Simulation summary

tetragonal intermetallic Re2Pb in I4/mmm, #139 | DFT-PBEsol | mass per unit volume: 17.68 g/cm³ | ⟨dNN⟩: 2.701 angstrom | lattice parameter a: 2.996 angstrom | unit cell dimension c: 12.13 angstrom | average of the 14 shortest interatomic distances from the Pb site: 3.186 angstrom
tetragonal MoO12Te3 in P4/mmm, #123 | DFT-PBEsol | mass per unit volume: 5.146 g/cm³ | ⟨dNN⟩: 1.888 angstrom | lattice parameter a: 5.349 angstrom | unit cell dimension c: 7.564 angstrom | average of the 5 shortest interatomic distances from the Te site: 1.893 angstrom